First-principles data

[HSEsol] MgRh2Ga (space group Fm-3m): density of electronic states g(E) within roughly 0.2 eV on either side of the Fermi level = 0.221 states/eV per atom, ⟨vF⟩ = 10.24 10⁵ m/s
[DFT-HSE06] Sr4CdCuP2As2 (space group Pm): density of electronic states g(E) within roughly 0.2 eV on either side of the Fermi level = 0.282 states/eV per atom
[rev-vdW-DF2] Ti2ReB2 (space group #127): density of electronic states g(E) within roughly 0.2 eV on either side of the Fermi level = 0.256 states/eV per atom
[DFT-r2SCAN] InAl2NAs2 (space group #8), in the InAl2NSb2 lattice: density of electronic states g(E) within roughly 0.2 eV on either side of the Fermi level = 0.291 states/eV per atom
[r2SCAN+SOC] NbW2TiC4 (space group Cmm2): density of electronic states g(E) within roughly 0.2 eV on either side of the Fermi level = 0.635 states/eV per atom
[DFT-HSE06] LaCuSi (space group #187): density of electronic states g(E) within roughly 0.2 eV on either side of the Fermi level = 0.512 states/eV per atom, ⟨vF⟩ = 2.850 10⁵ m/s
[BEEF-vdW] Ti3Cu (space group #223), in the Ti3Pd lattice (remark: doubtful: the average over energy may be far from the value at the Fermi level itself, and can even change the other way): density of electronic states g(E) within roughly 0.2 eV on either side of the Fermi level = 1.418 states/eV per atom
[DFT-HSE06] TiZn2Si (space group #123), (001) biaxial strain, ε∥ = +2%, ε⊥ = 0: density of electronic states g(E) within roughly 0.2 eV on either side of the Fermi level = 0.214 states/eV per atom, ⟨vF⟩ = 8.372 10⁵ m/s, energy difference ΔE with respect to the unstrained lattice = 10.89 meV atom⁻¹, mean in-plane stress σ∥ (positive = tensile) = 5.792 GPa
[optB88-vdW] Ti2MoSb (space group #123): density of electronic states g(E) within roughly 0.2 eV on either side of the Fermi level = 0.834 states/eV per atom, ⟨vF⟩ = 3.059 10⁵ m/s
[DFT-HSE06] MnGe4 (space group #229): density of electronic states g(E) within roughly 0.2 eV on either side of the Fermi level = 0.334 states/eV per atom, spin polarization P close to the Fermi level = 20.18 %, largest local spin magnetic moment μ_spin = 3.651 μB
[DFT-HSE06] LiRhNiIn (space group F-43m): density of electronic states g(E) within roughly 0.2 eV on either side of the Fermi level = 0.299 states/eV per atom, ⟨vF⟩ = 6.829 10⁵ m/s, modulus of rigidity (Hill average) = 47.98 GPa, Young's modulus E in the Hill approximation = 127.7 GPa, stiffness matrix element C11 = 166.9 GPa, stiffness matrix element C12 = 105.4 GPa
[WC] Be (space group #194): density of electronic states g(E) within roughly 0.2 eV on either side of the Fermi level = 0.069 states/eV per atom, intraband plasma frequency ωp (isotropic average) = 5.698 eV, ωp (basal plane) = 6.054 eV, ωp ∥ c = 4.910 eV, ⟨ρλ⟩ (orientational average) = 19.08 10⁻¹⁶ Ω m², product of resistivity and electron mean free path in the ab plane = 17.41 10⁻¹⁶ Ω m²
[BEEF-vdW] Ca2Au3Ga (space group #8): density of electronic states g(E) within roughly 0.2 eV on either side of the Fermi level = 0.553 states/eV per atom
[DFT-r2SCAN] Ti4PtCu (space group #123), in the Ti4PtAg lattice: density of electronic states g(E) within roughly 0.2 eV on either side of the Fermi level = 0.684 states/eV per atom
[HISS] RuIr2CuAl4 (space group #99): density of electronic states g(E) within roughly 0.2 eV on either side of the Fermi level = 0.155 states/eV per atom
[DFT (LDA)] IrPt2Pd (space group #123), in the CoPt2Pd lattice (remark: doubtful): density of electronic states g(E) within roughly 0.2 eV on either side of the Fermi level = 1.575 states/eV per atom